Simulation summary

r2SCAN run on InGa6AlN8 in P-4m2, neutral Ga vacancy (site 2 of 2), 32-atom cell, from the pure elements finished: E_f = 7.18 eV
HSE06 run on InPd4Sr in F-43m, #216, neutral Sr-on-In antisite defect, 24-atom cell, μi = μi(pure element) (remark: doubtful: it includes the strain energy of another functional's geometry) finished: E_f = -0.60 eV
PBEsol run on HgZnSe2 in P-4m2, neutral Hg-on-Se antisite, 32-atom cell, from the pure elements finished: E_f = 2.16 eV
PET-MAD-S 1.6 (machine-learned potential) run on HfNb2VC4 in I4/mmm, neutral Nb-on-Hf antisite, 32-atom cell, from the pure elements finished: E_f = 0.68 eV
SevenNet-l3i5 (machine-learned potential) run on SiGe5N8 in Pm, #6, neutral Si-on-Ge antisite defect (site 5 of 5), 28-atom cell, μi = μi(pure element) finished: E_f = -2.35 eV
MS-PBEl run on Zn2Ni3Ba in P6/mmm, #191, neutral Zn vacancy, 36-atom cell, μi = μi(pure element) (remark: doubtful: it includes the strain energy of another functional's geometry) finished: E_f = 1.57 eV
WC run on Mo2WNbSi8 in I4/mmm, #139, neutral Si vacancy (next to 4 Mo, 1 Nb and 5 Si), 24-atom cell, μi = μi(pure element) (remark: doubtful: it includes the strain energy of another functional's geometry) finished: E_f = 3.35 eV
r²SCAN+D4 run on Al3N2P in I-4m2, #119, neutral P vacancy, 54-atom cell, μi = μi(pure element) finished: E_f = 1.20 eV